Simulation summary

| Crystal | Case | Theory | Remark | Result |
|---|---|---|---|---|
| SiHCl$_{2}$ adsorbate on the silicon-terminated (10$\bar{1}$2) face of TaSi$_{2}$ already covered by 11.8 additional silicon atoms per square nanometer | 1.53 nm² cell | rev-vdW-DF2 | - | nearest-neighbour distance from adsorbate Si to surface Si 2.34 Å; d$_{max}$(Cl-Si) within the adsorbate 2.08 Å; internal Si-H bond length of the adsorbate 1.49 Å |
| SiH$_{2}$CH$_{3}$ adsorbate on the silicon-terminated (111) face of NiSi$_{2}$ already covered by 15.6 additional silicon atoms per square nanometer | 1.15 nm² cell | rev-vdW-DF2 | the surface itself rearranges; the layer rearranges into a lower form than its reference | nearest-neighbour distance from adsorbate Si to surface Si 2.35 Å; internal C-H bond length of the adsorbate 1.10 Å; internal C-Si bond length of the adsorbate 1.88 Å; internal Si-H bond length of the adsorbate 1.50 Å |
| SiHCl$_{2}$ adsorbate on Ni/Si-terminated NiSi(111) with a preadsorbed Me-amd density of 1.9 nm⁻² | 1.54 nm² cell, Me-amd: N,N'-dimethylacetamidinate | rev-vdW-DF2 | the layer rearranges into a higher form than its reference, and a lower one may exist; the search may have missed a lower arrangement of the layer | nearest-neighbour distance from adsorbate Si to surface Si 2.34 Å; d$_{max}$(Cl-Si) within the adsorbate 2.12 Å; internal Si-H bond length of the adsorbate 1.49 Å |